formula	space group	theory	heat of formation [eV per atom]
VK2Br6	Fm-3m, cubic	PET-OMat-S (machine-learned potential)	-1.36